Simulation summary

## FeSeS (P21212), 2 + 2 superlattice
PET-OMat-S (machine-learned potential) results
ΔEf: -0.40 eV/atom

## ordered Ta0.5Nb0.5C (P-3m1)
PBEsol results
ΔEf: -0.27 eV/atom

## L21 TiRu2Al
PBEsol results
ΔEf: -0.74 eV/atom

## β-CuI (P6_3mc)
revTPSS results
remark: doubtful: it includes the strain energy of another functional's geometry
ΔEf: -0.06 eV/atom
measured: CuI (marshite, F-43m): formation enthalpy = -67.8 kJ/mol, or -0.351 eV/atom (298 K)

## B2 LuIr (Pm-3m)
LAK results
ΔEf: -1.10 eV/atom
measured: formation enthalpy = -171 kJ/mol (298 K, high temperature calorimetry)

## ordered Mg0.5Zn0.5Se (P3m1)
PBEsol results
ΔEf: -0.92 eV/atom

## ordered RbI0.75Cl0.25 (Pm-3m)
PBE+D3 results
ΔEf: -1.88 eV/atom

## Ir2CuAl (P4/mmm)
PBEsol results
ΔEf: -0.35 eV/atom